When rhombohedral CsKZnS₂O₆ (space group No. 160) is calculated with GGA-PBEsol, the enthalpy of mixing ΔH_mix from the R3̄m end members Cs₂ZnS₂O₆ and K₂ZnS₂O₆ is 8.250 meV per atom.